First-principles data

Formula	Space group	Functional	Work function Φ [eV]
Sc3OsC4(001) surface	Immm	r²SCAN	2.15